First-principles data

nickel monosilicide (Pnma, orthorhombic), Mo impurity, Δμ<sub>i</sub> ≤ 0 and vacancy E<sub>f</sub> ≥ 0 as the only bounds on the rich limits, no limits from other compounds
functional: r²SCAN
remark: this method missed its lab check
equilibrium activation energy for diffusion by the Ni vacancy mechanism, relative to its most stable site (Ni-rich limit): 3.97 eV
equilibrium activation energy for diffusion by the Ni vacancy mechanism, relative to its most stable site (Si-rich limit): 3.02 eV